First-principles data

We ran ωB97M-V//r2SCAN+rVV10 on benzotriazole adsorbed on bare Ge(100), with buckled dimers (p(2×2)) (coverage 0.78 per nm², intact) (remark: the same calculation in r2SCAN+rVV10 missed its lab check) and found that its binding energy to the surface (negative if bound) is -1.53 eV.

We ran r2SCAN+rVV10//rev-vdW-DF2 on Al(CH3CH(CH2)CH3)2(CH2CHCH2) adsorbed on Al/Ir-terminated IrAl(110) (remark: the same calculation in rev-vdW-DF2 missed its lab check; a pose with a barely broken bond is lower; some starts fell apart, so it may be short-lived) and found that its ΔE_ads (negative for stable adsorption) is -3.27 eV and its formation energy referenced to solid Al and gas-phase CH4 and H2 is 6.18 eV.

We ran RPBE//rev-vdW-DF2 on Si2H6 adsorbed on Si-terminated tetragonal MoSi2(112) precovered with 4.0 N(CH3)2 per nm² (1.24 nm² cell) (remark: the same calculation in rev-vdW-DF2 missed its lab check on clean surfaces) and found that its ΔE_ads (negative for stable adsorption) is 0.23 eV and its change in adsorbate binding energy from the clean surface (positive = weakened, negative = strengthened) is 0.02 eV.

We ran HSE06-D3//r2SCAN+rVV10 on MoO2Cl2(ads) on freestanding ML-WSe2 (associative (non-dissociative) adsorption at 0.66 nm⁻²) (remark: not checked against measurements) and found that its binding energy to the surface (negative if bound) is -0.78 eV.

We ran optB88-vdW//rev-vdW-DF2 on the CH3NC(CH3)NCH2/Ir(111) adsorption system (remark: the same calculation in rev-vdW-DF2 missed its lab check) and found that its ΔE_ads (negative for stable adsorption) is -3.23 eV and its formation energy taking CH4(g), NH3(g) and H2(g) as reference states is 2.80 eV.

We ran HSE06-D3//r2SCAN+rVV10 on hexafluoroacetylacetone (enol) adsorbed on amorphous SiO2 with 4.1 F per nm² (associative (non-dissociative) adsorption at 0.69 nm⁻²) (remark: not checked against measurements; one small patch, and a learned potential made the glass; the surface is metastable, as it has a lower form) and found that its binding energy to the surface (negative if bound) is -0.73 eV.

When Al(C2H5)2Cl adsorbed on the Al/Ni-terminated NiAl(110) surface is calculated with optB88-vdW//rev-vdW-DF2 (remark: the same calculation in rev-vdW-DF2 missed its lab check), the ΔE_ads (negative for stable adsorption) is -1.41 eV and the formation energy relative to Al(s), CH4(g), HCl(g) and H2(g) is 0.09 eV.

We ran HSE06-D3//r2SCAN+rVV10 on EtNH2 adsorbed on β-Si3N4(0001) with 6.0 NH2 and 6.0 NH per nm² (associative (non-dissociative) adsorption at 0.67 nm⁻²) (remark: not checked against measurements) and found that its binding energy to the surface (negative if bound) is -0.40 eV.

We ran r2SCAN+rVV10 on Mo(CO)6 adsorbate on a clean NiSi(010) substrate, space group Pnma (No. 62, standard setting), b shortest (associative (non-dissociative) adsorption at 0.89 nm⁻²) (remark: not checked against measurements; the thin slab distorts; the surface is metastable, as it has a lower form; at best metastable, as a reacted form is lower in r2SCAN+rVV10; a bond of the surface opens) and found that its binding energy to the surface (negative if bound) is -1.80 eV.

We ran RPBE-D3//r2SCAN+rVV10 on NH3 on the Si(100)-(2×1):Br surface, one Br on every dimer atom (associative (non-dissociative) adsorption at 0.85 nm⁻²) (remark: not checked against measurements) and found that its binding energy to the surface (negative if bound) is -0.18 eV.

When the CH3CHCH2/Mo(321) adsorption system is calculated with r2SCAN+rVV10//rev-vdW-DF2 (remark: the same calculation in rev-vdW-DF2 missed its lab check), the ΔE_ads (negative for stable adsorption) is -2.04 eV and the formation energy relative to CH4(g) and H2(g) is 1.12 eV.

When P(OEt)3 adsorbed on bare Cu(111) (associative (non-dissociative) adsorption at 0.67 nm⁻²) is calculated with vdW-DF2 (remark: the same calculation in r2SCAN+rVV10 missed its lab check), the binding energy to the surface (negative if bound) is -1.08 eV.

We ran rev-vdW-DF2//r2SCAN+rVV10 on OH on the clean rutile SnO2(110) surface (associative (non-dissociative) adsorption at 0.78 nm⁻²) (remark: not checked against measurements; depends on the slab's thickness) and found that its binding energy to the surface (negative if bound) is -1.76 eV.

We ran r2SCAN+rVV10 on adsorption structure of HfCl4 on bare, non-hydroxylated m-WO3(001) (associative (non-dissociative) adsorption at 0.92 nm⁻²) (remark: not checked against measurements) and found that its binding energy to the surface (negative if bound) is -1.59 eV.

We ran r2SCAN+rVV10 on NF3(ads) on freestanding ML-MoS2 (associative (non-dissociative) adsorption at 0.72 nm⁻²) (remark: not checked against measurements) and found that its binding energy to the surface (negative if bound) is -0.17 eV.

We ran r2SCAN+rVV10 on AlMe2Cl adsorbed on zinc-blende ZnS(110), with one H2S for each top Zn, a third of them split into SH and H (associative (non-dissociative) adsorption at 0.82 nm⁻²) (remark: not checked against measurements; counts from the monomer, though the vapour can be largely dimers) and found that its binding energy to the surface (negative if bound) is -1.31 eV.

We ran rev-vdW-DF2//r2SCAN+rVV10 on HCl adsorbed on fluorinated β-Ga2O3(010), with 2.9 terminal F and 8.7 bridging F per nm² (coverage 0.73 per nm², intact) (remark: not checked against measurements; partly dissociated, with a bond stretched by over 18%; the surface is metastable, as it has a lower form) and found that its binding energy to the surface (negative if bound) is -0.88 eV.

When the NHNH/Ru(10-15) adsorption system is calculated with optB88-vdW//rev-vdW-DF2 (remark: the same calculation in rev-vdW-DF2 missed its lab check), the ΔE_ads (negative for stable adsorption) is -3.07 eV and the formation energy relative to NH3(g) and H2(g) is 0.10 eV.

We ran HSE06-D3//r2SCAN+rVV10 on MgCp2 adsorbed on fluorinated monoclinic ZrO2(-111), with 18.0 F per nm² (associative (non-dissociative) adsorption at 0.75 nm⁻²) (remark: not checked against measurements; partly dissociated, with a bond stretched by over 18%; the surface is metastable, as it has a lower form; a bond of the surface opens) and found that its binding energy to the surface (negative if bound) is -1.20 eV.

We ran rev-vdW-DF2 on RhCl(CO)2 on CO/Rh(111) at a precoverage of 7.9 CO/nm² (A = 1.01 nm²) (remark: this method missed its lab check on clean surfaces; an adsorbed state may be short-lived) and found that its ΔE_ads (negative for stable adsorption) is -2.25 eV and its change in adsorbate binding energy from the clean surface (positive = weakened, negative = strengthened) is 1.32 eV.

We ran HSE06-D3//r2SCAN+rVV10 on atomic O adsorbed on bare Si0.5Ge0.5(100), with buckled dimers (p(2×2)) (adsorbate density 0.82 nm^-2) (remark: the same calculation in r2SCAN+rVV10 missed its lab check; one random arrangement of the alloy; a bond of the surface opens) and found that its binding energy to the surface (negative if bound) is -6.40 eV and its adsorption energy E_ads, with ½ E(O2) as the adsorbate reference is -3.68 eV.

We ran r2SCAN+rVV10 on SF6 adsorbed on hydroxylated monoclinic HfO2(-111), with 2.3 terminal OH and 2.3 bridging OH per nm² (coverage 0.76 per nm², intact) (remark: not checked against measurements) and found that its binding energy to the surface (negative if bound) is -0.45 eV.

We ran ωB97M-V//r2SCAN+rVV10 on Si(OEt)4 adsorbed on hydroxylated bixbyite Y2O3(111), with 3.1 bridging OH per nm² (associative (non-dissociative) adsorption at 0.52 nm⁻²) (remark: not checked against measurements) and found that its binding energy to the surface (negative if bound) is -2.72 eV.

We ran rev-vdW-DF2//r2SCAN+rVV10 on atomic O adsorbed on GaN(0001), with H on three in four of the top Ga atoms (adsorbate density 0.95 nm^-2) (remark: not checked against measurements; the slab has an unscreened polarization field; at best metastable, as a reacted form is lower in r2SCAN+rVV10; a bond of the surface opens) and found that its binding energy to the surface (negative if bound) is -2.33 eV and its adsorption energy E_ads, with ½ E(O2) as the adsorbate reference is 0.75 eV.

We ran HSE06-D3//r2SCAN+rVV10 on PH3 on AlN(0001) with 75% of top Al sites capped by NH2 and 25% by NH3 (associative (non-dissociative) adsorption at 1.00 nm⁻²) (remark: not checked against measurements; the slab has an unscreened polarization field) and found that its binding energy to the surface (negative if bound) is -0.26 eV.

We ran rev-vdW-DF2 on TaCl4 adsorbate on Al3Ta(110), Al-terminated (remark: this method missed its lab check; the program warned about an electronic state) and found that its ΔE_ads (negative for stable adsorption) is -3.34 eV and its formation energy referenced to solid Ta and gas-phase HCl and H2 is -5.60 eV.

When HfCl4 on dimer-reconstructed diamond(100) (2×1) with a single H on each dimer atom (associative (non-dissociative) adsorption at 0.99 nm⁻²) is calculated with RPBE-D3//r2SCAN+rVV10 (remark: not checked against measurements), the binding energy to the surface (negative if bound) is -0.38 eV.

When H2O on Si-precovered (16.1 nm⁻²), Si-terminated CoSi2(111) (A = 1.12 nm²) is calculated with r2SCAN+rVV10//rev-vdW-DF2 (remark: the same calculation in rev-vdW-DF2 missed its lab check on clean surfaces), the ΔE_ads (negative for stable adsorption) is -0.19 eV.

When surface-bound CH3NCH2 on (210)-oriented HfSi (silicon termination, axial lengths b < c < a) is calculated with r2SCAN+rVV10//rev-vdW-DF2 (remark: the same calculation in rev-vdW-DF2 missed its lab check), the ΔE_ads (negative for stable adsorption) is -1.79 eV and the formation energy taking CH4(g), NH3(g) and H2(g) as reference states is 1.70 eV.

When Al(EtCp) adsorbed on Al/Co-terminated CoAl(110) is calculated with rev-vdW-DF2 (remark: this method missed its lab check), the ΔE_ads (negative for stable adsorption) is -3.20 eV and the formation energy referenced to solid Al and gas-phase CH4 and H2 is 4.65 eV.

When clean amorphous InGaZnO4 with adsorbed MoO2Cl2 (associative (non-dissociative) adsorption at 0.86 nm⁻²) is calculated with r2SCAN+rVV10 (remark: not checked against measurements; partly dissociated, with a bond stretched by over 18%; one small patch, and a learned potential made the glass; at best metastable, as a reacted form is lower in r2SCAN+rVV10), the binding energy to the surface (negative if bound) is -3.07 eV.

We ran optB88-vdW//rev-vdW-DF2 on surface-bound SiH3F on silicon-terminated C54-TiSi2(111) (remark: the same calculation in rev-vdW-DF2 missed its lab check; some starts fell apart, so it may be short-lived) and found that its ΔE_ads (negative for stable adsorption) is -0.38 eV and its formation energy taking HF(g), SiH4(g) and H2(g) as reference states is -1.55 eV.